Simulation summary

When IrPd<sub>5</sub>Si<sub>3</sub> (iridium palladium silicide) (space group I-4m2, tetragonal) is calculated with PET-OMat-S (machine-learned potential), the shear modulus (VRH average) is 55.89 GPa, the aggregate Young's modulus Y (VRH) is 150.7 GPa, the elastic stiffness c11 is 239.7 GPa, the elastic stiffness c12 is 143.4 GPa, the elastic stiffness c13 is 114.8 GPa and the elastic stiffness c33 is 263.9 GPa. We ran PET-OMat-S (machine-learned potential) on intermetallic Nb<sub>2</sub>Ru<sub>5</sub>Al (space group Pmmm, orthorhombic) and found that its shear modulus (VRH average) is 86.93 GPa, its aggregate Young's modulus Y (VRH) is 231.6 GPa, its Poisson's ratio (Voigt–Reuss–Hill average) is 0.332, its longitudinal acoustic velocity (polycrystalline average) is 5.894 km/s, its transverse wave speed c<sub>T</sub> in a polycrystalline solid is 2.954 km/s and its elastic Debye temperature θ<sub>D</sub> is 400.3 K. When F6 Ge1 In2 (space group C2/m, monoclinic) is calculated with PET-OMat-S (machine-learned potential), the shear modulus (VRH average) is 6.99 GPa, the aggregate Young's modulus Y (VRH) is 18.23 GPa, the Poisson's ratio (Voigt–Reuss–Hill average) is 0.304, the longitudinal acoustic velocity (polycrystalline average) is 2.447 km/s, the transverse wave speed c<sub>T</sub> in a polycrystalline solid is 1.298 km/s and the elastic Debye temperature θ<sub>D</sub> is 163.3 K. We ran DFT (PBEsol) on Ge3O4 (space group Pbam) and found that its shear modulus (VRH average) is 32.75 GPa, its aggregate Young's modulus Y (VRH) is 85.42 GPa, its Poisson's ratio (Voigt–Reuss–Hill average) is 0.304, its longitudinal acoustic velocity (polycrystalline average) is 4.731 km/s and its transverse wave speed c<sub>T</sub> in a polycrystalline solid is 2.510 km/s. We ran EAM (force field) on intermetallic Mo<sub>7</sub>Ni (space group P2/m, monoclinic) and found that its shear modulus (VRH average) is 109.4 GPa, its aggregate Young's modulus Y (VRH) is 282.4 GPa, its Poisson's ratio (Voigt–Reuss–Hill average) is 0.291, its longitudinal acoustic velocity (polycrystalline average) is 6.118 km/s, its transverse wave speed c<sub>T</sub> in a polycrystalline solid is 3.323 km/s and its elastic Debye temperature θ<sub>D</sub> is 444.6 K. When ordered CuSn<sub>0.5</sub>Si<sub>0.5</sub>H<sub>6</sub> (space group P-1, triclinic) is calculated with SevenNet-0 (machine-learned potential), the shear modulus (VRH average) is 25.23 GPa, the aggregate Young's modulus Y (VRH) is 63.68 GPa, the Poisson's ratio (Voigt–Reuss–Hill average) is 0.262, the longitudinal acoustic velocity (polycrystalline average) is 4.755 km/s, the transverse wave speed c<sub>T</sub> in a polycrystalline solid is 2.700 km/s and the elastic Debye temperature θ<sub>D</sub> is 436.6 K. We ran MACE-MPA-0 (machine-learned potential) on NiMoF6 (space group R-3) and found that its shear modulus (VRH average) is 24.79 GPa, its aggregate Young's modulus Y (VRH) is 56.11 GPa, its elastic stiffness c11 is 52.03 GPa, its elastic stiffness c12 is -5.96 GPa, its elastic stiffness c13 is 20.20 GPa and its elastic stiffness c33 is 78.00 GPa. When Cu<sub>3</sub>AgAl<sub>4</sub>O<sub>8</sub> (copper silver aluminum oxide) (space group R-3m, rhombohedral) is calculated with DFT (PBEsol), the shear modulus (VRH average) is 78.42 GPa, the aggregate Young's modulus Y (VRH) is 205.2 GPa, the elastic stiffness c11 is 297.8 GPa, the elastic stiffness c12 is 78.82 GPa and the elastic stiffness c13 is 90.18 GPa.